Calculated properties

## cubic GaNbF₃ in Pm3̄m
rev-vdW-DF2 results
remark: doubtful: it includes the strain energy of another functional's geometry
enthalpy of formation: -1.71 eV/atom